Mo3InSe3 in P63/m, Cr substituting for Mo, 1 in 12 by SevenNet-0 (machine-learned potential) => substitution energy 0.49 eV
cubic CsKAgSbCl<sub>6</sub> in F-43m, cubic by DFT-PBE => mean electronic relative permittivity 4.621, long-wavelength refractive index (mean over directions) 2.150, birefringence (extraordinary less ordinary index) 0.000